IrEr2K3S6 (No. 12) by DFT (r2SCAN) => density 4.94 g/cm³, formation energy with respect to competing phases 93 meV atom⁻¹
Ir2Ba3O9 (No. 164) by hybrid DFT (HSE06) => calculated min. direct gap 2.05 eV, density 7.62 g/cm³, formation energy with respect to competing phases 27 meV atom⁻¹
CaAs2O6 (No. 15) by hybrid DFT (HSE06) => calculated electronic band gap 5.3 eV
In3MgTe4 (No. 221), interstitial hydrogen atom by DFT (r2SCAN) => Eb of one added H atom -1.17 eV, ΔV_rel(H_i) 11.4 Å^3, net cell magnetic moment change ΔM for one added H atom 0.00 μ_B